orthorhombic ordered Zr0.5Ti0.5C(010) surface (Pmmn), 6.8 Å film | PBE | density of states within about 0.2 eV of the Fermi level 0.184 states/eV per atom
trigonal ordered Ta0.5Nb0.5C(10-10) surface (P-3m1), 8.1 Å film | PBEsol | density of states within about 0.2 eV of the Fermi level 0.390 states/eV per atom
tetragonal ZnAgPt2(110) surface (P4/mmm), 8.1 Å film | LDA | density of states within about 0.2 eV of the Fermi level 0.478 states/eV per atom
orthorhombic TaTiSiGe(100) surface (Pmmn), 3.6 Å film | PBEsol | density of states within about 0.2 eV of the Fermi level 0.776 states/eV per atom
monoclinic WNbS4 (Cm), sheet, 1 layer | LDA | density of states within about 0.2 eV of the Fermi level 0.495 states/eV per atom
Ni2SSe (P-6m2), (11-20) surface, 7.1 Å film | PBE | density of states within about 0.2 eV of the Fermi level 1.094 states/eV per atom
α-Pd3Nb | r2SCAN | density of states within about 0.2 eV of the Fermi level 0.467 states/eV per atom | mean Fermi velocity 4.667 10⁵ m/s
monoclinic Cu5Ni (C2/m) | PBEsol | density of states within about 0.2 eV of the Fermi level 0.445 states/eV per atom
hexagonal PtScMgSi(10-10) surface (P63mc), 7.5 Å film | PW91 | density of states within about 0.2 eV of the Fermi level 0.439 states/eV per atom
NaHg2, (10-10) film, about 14 Å thick, with Al for the outermost Hg | PBEsol (remark: doubtful) | density of states within about 0.2 eV of the Fermi level 0.445 states/eV per atom
ordered W0.5Mo0.5Si2, (010) film, about 8 Å thick ({001} on the underlying tetragonal axes) | revPBE+SOC (remark: doubtful) | density of states within about 0.2 eV of the Fermi level 0.477 states/eV per atom
tetragonal CuZrHf (I4mm) | PBEsol | density of states within about 0.2 eV of the Fermi level 0.536 states/eV per atom | mean Fermi velocity 4.077 10⁵ m/s | shear modulus (Hill average) 55.00 GPa | Young's modulus (Hill average) 143.8 GPa | elastic constant C11 202.1 GPa | elastic constant C12 72.53 GPa
hexagonal TaC(11-20) surface (P63mc), 8.6 Å film | PBEsol (remark: doubtful: the average over energy may be far from the value at the Fermi level itself, and can even change the other way) | density of states within about 0.2 eV of the Fermi level 0.474 states/eV per atom
monoclinic Cu4Co(100) surface (C2/m), 3.6 Å film | PBEsol | density of states within about 0.2 eV of the Fermi level 0.851 states/eV per atom | spin polarisation near the Fermi level -61.93 % | largest spin moment on one atom 1.793 μB
HfZrSe2Te2 (C2/m), sheet, 1 layer | r²SCAN+rVV10 (remark: doubtful) | density of states within about 0.2 eV of the Fermi level 0.146 states/eV per atom
tetragonal Au4Ti(110) surface (I4/m), 9.1 Å film | PBE | density of states within about 0.2 eV of the Fermi level 0.787 states/eV per atom
ordered Hf0.5Zr0.5Si, (010) film, about 11 Å thick (on the ordered crystal's own axes), with Nb for the outermost Zr | PBE | density of states within about 0.2 eV of the Fermi level 0.671 states/eV per atom
Ni (Fm-3m), (110) surface, 18.4 Å film | r2SCAN | density of states within about 0.2 eV of the Fermi level 1.197 states/eV per atom | spin polarisation near the Fermi level -74.06 % | largest spin moment on one atom 0.909 μB
TaNbCN (R3m), (11-20) surface, 4.7 Å film | PBE | density of states within about 0.2 eV of the Fermi level 0.604 states/eV per atom
BC8 Ge | r2SCAN | density of states within about 0.2 eV of the Fermi level 0.136 states/eV per atom
TiVCo2Si2 (Pmn21), (100) surface, 5.4 Å film | r2SCAN | density of states within about 0.2 eV of the Fermi level 0.942 states/eV per atom
GaAl (R-3m), (10-10) surface, 6.7 Å film | PBE (remark: doubtful) | density of states within about 0.2 eV of the Fermi level 0.394 states/eV per atom
rhombohedral ordered Sn0.5Ge0.5 (R-3m) | LDA | density of states within about 0.2 eV of the Fermi level 0.171 states/eV per atom | mean Fermi velocity 5.365 10⁵ m/s
osbornite (TiN), (001) face, 6.4 Å film | LDA (VWN) | density of states within about 0.2 eV of the Fermi level 0.418 states/eV per atom
Nb4C2PS (P-6m2) | r2SCAN | density of states within about 0.2 eV of the Fermi level 0.403 states/eV per atom
CaAu2Cd, (110) film, about 7 Å thick, with In for the outermost Ca | WC (remark: doubtful) | density of states within about 0.2 eV of the Fermi level 0.301 states/eV per atom
TaNbAsP (Imm2) | RPBE | density of states within about 0.2 eV of the Fermi level 0.153 states/eV per atom | mean Fermi velocity 3.284 10⁵ m/s
hexagonal Al3Lu(0001) surface (P63/mmc), 4.6 Å film | LDA (VWN) (remark: doubtful) | density of states within about 0.2 eV of the Fermi level 0.476 states/eV per atom
L12 MnNi3(111) surface (Pm-3m), 6.1 Å film | PBE | density of states within about 0.2 eV of the Fermi level 1.260 states/eV per atom | spin polarisation near the Fermi level -31.77 % | largest spin moment on one atom 3.479 μB
Si3CGe2 (Imm2), (100) surface, 5.4 Å film | PBEsol | density of states within about 0.2 eV of the Fermi level 0.391 states/eV per atom
trigonal Ti2CN(10-10) surface (P-3m1), 5.2 Å film | AM05 | density of states within about 0.2 eV of the Fermi level 0.672 states/eV per atom
hexagonal diamond Sn (P63/mmc) | RPBE (remark: doubtful) | density of states within about 0.2 eV of the Fermi level 0.034 states/eV per atom